Computed values

Compound & Space group & Case & Method & Remark & b(⁹¹Zr) (axial hf coupling, A∥ = a + 2b) [MHz] \\
\hline
monoclinic zirconium dioxide & No. 14 & lanthanum-on-zirconium substitution, charge 0, spin 1/2, about C1 symmetry, nucleus: Zr with 7 O at 2.04 to 2.26 Å, 3.18 Å from the atom with the most spin & r2SCAN on HSE06 geometries & a lower, rearranged state exists; the isotropic part lacks core polarization; in a test radical the isotropic part was over 25% off the all-electron value & 0.18 \\
ordered Hf₀.₅Zr₀.₅O₂ & No. 7 & vacancy–vacancy defect pair (V_O–V_Zr), polar orthorhombic phase, Hf and Zr in alternate (001) planes, charge -1, spin 1/2, on the O site with 1 Hf and 2 Zr at a mean 2.11 Å, about C1 symmetry, nucleus: Zr with 7 O at 2.07 to 2.27 Å, 3.79 Å from the atom with the most spin & PBEsol on HSE06 geometries & this charge is never the stable one; the isotropic part lacks core polarization & -1.48 \\